DFT results

Crystal	Space group	Case	Functional	Calculated smallest direct gap [eV]
GaSe2	P1	+2.4% uniaxial strain along [100], other dimensions held	DFT (LDA)	0.473